Computed values

formula, space group, method, G [GPa], Young's modulus [GPa], Poisson's ratio, ρ [g/cm³], bulk modulus −V(∂P/∂V) [GPa], elastic anisotropy index Aᵁ
C12H16Cl4N2Pd, C2/m, r²SCAN+rVV10, 4.5, 12.1, 0.36, 1.85, 13.0, 15